K4ZnBiSb (R3m, No. 160) was studied in LDA, where its average electron effective mass equals 0.20 m₀. Nb2Ti3Mn (R-3m, No. 166) was studied in r²SCAN, where its calculated density equals 6.577 g/cm3, its average nearest-neighbour interatomic distance equals 2.523 Å, its lattice constant a equals 5.480 Å, its lattice parameter c equals 11.20 Å and its ⟨d⟩ from the Nb site to its 16 NNs equals 3.075 Å. Within PBEsol, Li2GaBTe4 (I-4, No. 82) is found to have a wavenumber of the lowest-lying optical phonon at the Brillouin zone centre (negative if imaginary) of 46.98 cm^-1, an average ε∞ of 7.853, a static refractive index n(0) averaged over directions of 2.802 and a birefringence (ne − no) of 0.093. YZn2Al (Amm2, No. 38) was studied in PET-OMat-S (machine-learned potential), where its enthalpy of formation equals -0.4 eV atom⁻¹. Hf3Ti3Mo2WCu3 (Imm2, No. 44) was studied in PET-MAD-S 1.6 (machine-learned potential), where its G_Hill equals 56.23 GPa, its isotropic Young's modulus in the Voigt–Reuss–Hill (VRH) scheme equals 149.3 GPa, its maximum zone-centre vibrational frequency of the computational cell equals 261.2 cm^-1, its mixing enthalpy with respect to F-43m HfTiMoCu and F-43m HfTiWCu equals -3.729 meV per atom, its νH equals 0.328 and its longitudinal sound velocity vl (polycrystalline) equals 4.533 km s⁻¹. CuSn2 (Fm-3m, No. 225) was studied in RPA@r²SCAN, where its enthalpy of formation equals 0.0 eV atom⁻¹. Zr3GeO8 (P-43m, No. 215) was studied in PBEsol (remark: without LO-TO splitting), where its highest phonon wavenumber at q = 0 (without LO–TO splitting) equals 727 cm^-1. ordered Ga0.5Al0.5As0.75Sb0.25 (Cmm2, No. 35) (uniaxially strained by +1% along [010]) was studied in MN15, where its volume per atom equals 24 Å³ per atom. Within PET-OMat-S (machine-learned potential), ordered Ta0.5Nb0.5P (Pmm2, No. 25) is found to have a G_Hill of 110.9 GPa, an isotropic Young's modulus in the Voigt–Reuss–Hill (VRH) scheme of 279.8 GPa, a νH of 0.262, a longitudinal sound velocity vl (polycrystalline) of 6.289 km s⁻¹, a transverse sound velocity vt of the polycrystalline aggregate of 3.573 km s⁻¹ and a θD^el of 468.8 K. A15 Mo3Ir (uniaxially strained by -2% along [111]) was studied in r²SCAN, where its lattice constant a equals 4.958 Å, its calculated density equals 13.09 g/cm3, its average nearest-neighbour interatomic distance equals 2.548 Å, its shortest Ir nearest-neighbour distance equals 2.756 Å, its maximum distance from Ir to its first-shell neighbors equals 2.787 Å and its average transverse strain equals 0.726 %. Experimentally, unstrained Mo3Ir (Cr3Si type, Pm-3n) has a = 4.972 Å. Within PBEsol, KTlO2 (P-3m1, No. 164) is found to have a θD^el of 268.3 K. LiCaRuGa3 (R3m, No. 160) was studied in HSE06, where its volume per atom equals 18 Å³ per atom. CdZn5S3Te3 (P3m1, No. 156) (keeping the MgZn5S3Te3 lattice) was studied in PBEsol, where its calculated E_gap equals 0.0 eV. LaPdSn (P63/mmc) was studied in PBEsol, where its calculated density equals 8.434 g/cm3, its average nearest-neighbour interatomic distance equals 2.921 Å, its lattice constant a equals 4.733 Å, its lattice parameter c equals 7.390 Å and its ⟨d⟩ from the Pd site to its 10 NNs equals 3.168 Å. B2CS (I-42d) was studied in r²SCAN, where its θD^el equals 1346 K. Within PET-OMat-S (machine-learned potential), ordered LiMg0.5Hg0.5N (R3m, No. 160) is found to have a wavenumber of the lowest-lying optical phonon at the Brillouin zone centre (negative if imaginary) of 106.0 cm^-1.